Computed values

1. the reaction AlBrCl* → AlCl* + Br* on Al-terminated D023-ZrAl3(110): harmonic transition-state theory on rev-vdW-DF2 (remark: this method missed its lab check on barriers) 200 °C forward rate constant, log10(k/s⁻¹) 10.4, 300 °C forward rate constant, log10(k/s⁻¹) 10.8, 400 °C forward rate constant, log10(k/s⁻¹) 11.1, log10 kb (s⁻¹ per site, unit coverages) at 300 °C 11.2